Calculated properties

In$_{2}$NP [P3m1, no. 156]; BLYP; calculated gap between filled and empty levels 0.000 eV
(010)-oriented MgGa$_{5}$ surface [C2/m, no. 12], slab thickness = 8.0 Å; DFT (LDA) (remark: doubtful: it includes the strain energy of another functional's geometry); surface energy 0.85 J/m²
Zr2Ti2Se5S3 [Cm]; SOGGA11 (remark: doubtful: the gap is so narrow that the bands may be crossed or inverted); calculated band gap 0.12 eV
In$_{3}$GaN$_{4}$ [P$\bar{4}$m2, no. 115], neutral In vacancy (site 1 of 2), 32-atom supercell, referenced to the pure elements; r²SCAN+rVV10 (remark: doubtful: it includes the strain energy of another functional's geometry); defect formation energy 6.33 eV
K3ScCl6 [R-3], Pb substituting for Sc, 1 in 4; r²SCAN+rVV10; net spin moment of the cell 1 μB; largest spin moment on one atom 0.226 μB
AgCuAl [P21/m], (001) surface, 8.2 Å film; WC; work function 3.91 eV
La$_{2}$PtSi$_{2}$ [C2/m, no. 12], neutral Si vacancy (9-fold site), 30-atom supercell; DFT (PBEsol); density of states within about 0.4 eV of the Fermi level 0.712 states/eV per atom
rock-salt LaSb [Fm-3m]; DFT (PBEsol); density of states within about 0.4 eV of the Fermi level 0.197 states/eV per atom